DFT results

- ordered Mg0.2Zn0.8S in R3m, rhombohedral: hybrid DFT (HSE06) calculated minimum vertical band gap 3.518 eV
- Mn2AsPS6, 2D sheet, in-plane strain: +3%, biaxial: SevenNet-l3i5 (machine-learned potential) total energy per atom referenced to zero strain 10.87 meV per atom, mean normal membrane stress (tension positive) 1.752 N/m